First-principles data

| Formula | Symmetry | Method | Size of the largest magnetic moment inside any fluorine atomic sphere [μ_B] | Size of the largest magnetic moment inside any zinc atomic sphere [μ_B] |
|---|---|---|---|---|
| monoclinic lithium zinc fluoride (Li4ZnF7) | Cm | hybrid DFT (HSE06) | 0.24 | 0.24 |